DFT results

Task: estimate the harmonic transition-state theory on r²SCAN+rVV10//rev-vdW-DF2 result for the reaction Ru(EtCp)(dmpd)* → Ru(cyclo[C(CHCH3)CHCHCHCH])(dmpd)* + H* on Ru(10-11) (dmpd: 2,4-dimethylpentadienyl) (remark: the same calculation in rev-vdW-DF2 missed its lab check on barriers; close to its periodic image, so may depend on the cell's size).
Answer: log10 of the backward rate constant in site⁻¹ s⁻¹ at 300 °C and unit coverages -19.2

Task: estimate the harmonic transition-state theory on RPBE//rev-vdW-DF2 result for the reaction N2H4* + F* → NH2NH* + HF* on Mo(110) precovered with 10.7 F per nm² (1.12 nm² cell) (remark: an adsorbed state may be short-lived; the layer has a lower arrangement that the search missed; the layer rearranges into a higher form than its reference, and a lower one may exist).
Answer: log10 of the backward rate constant in site⁻¹ s⁻¹ at 300 °C and unit coverages 5.5

Task: estimate the harmonic transition-state theory on optB88-vdW//rev-vdW-DF2 result for the surface reaction SiHI3(a) → SiHI2(a) + I(a) on the Si termination of hexagonal MoSi2(10-11) (remark: the same calculation in rev-vdW-DF2 missed its lab check on barriers; the surface itself rearranges; an adsorbate has partly split; the saddle is mainly another motion than the bond's breaking; further bonds break past the saddle).
Answer: log10 of the backward rate constant in site⁻¹ s⁻¹ at 300 °C and unit coverages 0.0